Task: estimate the r²SCAN+rVV10 result for CuLuRbTe3 (space group Cmcm, #63).
Answer: absorption of a small sphere in water (400 to 700 nm) 4.5 μm²/μm³ and absorption of a small sphere in water (700 to 1350 nm) 16 μm²/μm³

Q: What does DFT (r2SCAN) give for Ag6AuSn (space group P-6m2)?
A: The absorption of a small sphere in water (400 to 700 nm) is 19 μm²/μm³ and the absorption of a small sphere in water (700 to 1350 nm) is 2.0 μm²/μm³.

Task: estimate the DFT (r2SCAN) result for Ca2In3Sn4 (space group C2/m).
Answer: absorption of a small sphere in water (400 to 700 nm) 9.1 μm²/μm³ and absorption of a small sphere in water (700 to 1350 nm) 2.9 μm²/μm³

Task: estimate the DFT (r2SCAN) result for AgNaCl3 (space group R-3c, #167).
Answer: absorption of a small sphere in water (400 to 700 nm) 21 μm²/μm³ and absorption of a small sphere in water (700 to 1350 nm) 31 μm²/μm³

Q: What does DFT (r2SCAN) give for PbCuSm (space group P6_3/mmc, #194)?
A: The absorption of a small sphere in water (400 to 700 nm) is 17 μm²/μm³ and the absorption of a small sphere in water (700 to 1350 nm) is 4.4 μm²/μm³.

Q: What does DFT (r2SCAN) give for NiVLaP2 (space group I-4m2, #119)?
A: The absorption of a small sphere in water (400 to 700 nm) is 17 μm²/μm³ and the absorption of a small sphere in water (700 to 1350 nm) is 4.4 μm²/μm³.

Q: What does DFT (r2SCAN) give for Sn2Cu2Pr (space group P4/nmm, #129)?
A: The absorption of a small sphere in water (400 to 700 nm) is 15 μm²/μm³ and the absorption of a small sphere in water (700 to 1350 nm) is 6.7 μm²/μm³.

Q: What does r²SCAN+rVV10 give for Pd3CoTe8 (space group C2/m, #12)?
A: The absorption of a small sphere in water (400 to 700 nm) is 16 μm²/μm³ and the absorption of a small sphere in water (700 to 1350 nm) is 3.8 μm²/μm³.

Q: What does DFT (r2SCAN) give for MoHfGe (space group Pnma, #62)?
A: The absorption of a small sphere in water (400 to 700 nm) is 11 μm²/μm³ and the absorption of a small sphere in water (700 to 1350 nm) is 5.2 μm²/μm³.

Task: estimate the r²SCAN+rVV10 result for PdAg2Rb3Cl9 (space group P-3m1, #164).
Answer: absorption of a small sphere in water (400 to 700 nm) 32 μm²/μm³ and absorption of a small sphere in water (700 to 1350 nm) 21 μm²/μm³

Task: estimate the DFT (r2SCAN) result for Zn5La4Ca (space group P4/mmm, #123).
Answer: absorption of a small sphere in water (400 to 700 nm) 22 μm²/μm³ and absorption of a small sphere in water (700 to 1350 nm) 5.1 μm²/μm³

Task: estimate the DFT (r2SCAN) result for Ti2Ta4W3 (space group P-3m1).
Answer: absorption of a small sphere in water (400 to 700 nm) 14 μm²/μm³ and absorption of a small sphere in water (700 to 1350 nm) 5.5 μm²/μm³

Q: What does DFT (r2SCAN) give for Mn2FeIr (space group I-4m2)?
A: The absorption of a small sphere in water (400 to 700 nm) is 10 μm²/μm³ and the absorption of a small sphere in water (700 to 1350 nm) is 2.9 μm²/μm³.

Q: What does DFT (r2SCAN) give for Ir2Ga2Si (space group P-3m1)?
A: The absorption of a small sphere in water (400 to 700 nm) is 15 μm²/μm³ and the absorption of a small sphere in water (700 to 1350 nm) is 8.8 μm²/μm³.

Q: What does DFT (r2SCAN) give for Ga2ZnPt9 (space group P4/mmm, #123)?
A: The absorption of a small sphere in water (400 to 700 nm) is 10 μm²/μm³ and the absorption of a small sphere in water (700 to 1350 nm) is 4.5 μm²/μm³.

Task: estimate the DFT (r2SCAN) result for NiLa2C4 (space group Ibam, #72).
Answer: absorption of a small sphere in water (400 to 700 nm) 21 μm²/μm³ and absorption of a small sphere in water (700 to 1350 nm) 8.3 μm²/μm³

Task: estimate the DFT (r2SCAN) result for ZnRhTi2 (space group P4/mmm, #123).
Answer: absorption of a small sphere in water (400 to 700 nm) 16 μm²/μm³ and absorption of a small sphere in water (700 to 1350 nm) 4.3 μm²/μm³

Q: What does DFT (r2SCAN) give for Sn5Ag (space group Cmmm, #65)?
A: The absorption of a small sphere in water (400 to 700 nm) is 5.9 μm²/μm³ and the absorption of a small sphere in water (700 to 1350 nm) is 1.7 μm²/μm³.

Q: What does DFT (r2SCAN) give for Cu2Ni3Hf2 (space group C2/m, #12)?
A: The absorption of a small sphere in water (400 to 700 nm) is 17 μm²/μm³ and the absorption of a small sphere in water (700 to 1350 nm) is 4.6 μm²/μm³.

Q: What does DFT (r2SCAN) give for RhBiTe (space group P2_1/c, #14)?
A: The absorption of a small sphere in water (400 to 700 nm) is 10 μm²/μm³ and the absorption of a small sphere in water (700 to 1350 nm) is 3.0 μm²/μm³.

Q: What does DFT (r2SCAN) give for ZnPd4MgSc2 (space group R-3m, #166)?
A: The absorption of a small sphere in water (400 to 700 nm) is 28 μm²/μm³ and the absorption of a small sphere in water (700 to 1350 nm) is 6.4 μm²/μm³.

Task: estimate the DFT (r2SCAN) result for LaAuZn2 (space group Cmcm).
Answer: absorption of a small sphere in water (400 to 700 nm) 19 μm²/μm³ and absorption of a small sphere in water (700 to 1350 nm) 5.6 μm²/μm³

Task: estimate the DFT (r2SCAN) result for In5Y4Ca (space group P4/mmm, #123).
Answer: absorption of a small sphere in water (400 to 700 nm) 15 μm²/μm³ and absorption of a small sphere in water (700 to 1350 nm) 4.2 μm²/μm³

Task: estimate the DFT (r2SCAN) result for Ni2KS2 (space group I4/mmm, #139).
Answer: absorption of a small sphere in water (400 to 700 nm) 21 μm²/μm³ and absorption of a small sphere in water (700 to 1350 nm) 7.2 μm²/μm³

Task: estimate the DFT (r2SCAN) result for Ag2Zn3Al (space group C2/m).
Answer: absorption of a small sphere in water (400 to 700 nm) 7.4 μm²/μm³ and absorption of a small sphere in water (700 to 1350 nm) 2.1 μm²/μm³

Q: What does DFT (r2SCAN) give for Rh7Sr3Si2 (space group R-3m, #166)?
A: The absorption of a small sphere in water (400 to 700 nm) is 21 μm²/μm³ and the absorption of a small sphere in water (700 to 1350 nm) is 4.2 μm²/μm³.

Q: What does DFT (r2SCAN) give for RhTaP (space group P-62m, #189)?
A: The absorption of a small sphere in water (400 to 700 nm) is 12 μm²/μm³ and the absorption of a small sphere in water (700 to 1350 nm) is 4.2 μm²/μm³.

Task: estimate the DFT (r2SCAN) result for Ga2Ir2NiMnTi2 (space group P-4m2, #115).
Answer: absorption of a small sphere in water (400 to 700 nm) 9.6 μm²/μm³ and absorption of a small sphere in water (700 to 1350 nm) 3.5 μm²/μm³

Task: estimate the DFT (r2SCAN) result for Mg23Th6 (space group Fm-3m, #225).
Answer: absorption of a small sphere in water (400 to 700 nm) 16 μm²/μm³ and absorption of a small sphere in water (700 to 1350 nm) 2.6 μm²/μm³

Q: What does DFT (r2SCAN) give for Mg6BaGe2 (space group P4/mmm, #123)?
A: The absorption of a small sphere in water (400 to 700 nm) is 13 μm²/μm³ and the absorption of a small sphere in water (700 to 1350 nm) is 4.2 μm²/μm³.

Task: estimate the DFT (r2SCAN) result for Sn2GaBa2 (space group Amm2, #38).
Answer: absorption of a small sphere in water (400 to 700 nm) 18 μm²/μm³ and absorption of a small sphere in water (700 to 1350 nm) 6.8 μm²/μm³

Q: What does DFT (r2SCAN) give for MoHf2Sb (space group P4/mmm, #123)?
A: The absorption of a small sphere in water (400 to 700 nm) is 10 μm²/μm³ and the absorption of a small sphere in water (700 to 1350 nm) is 4.8 μm²/μm³.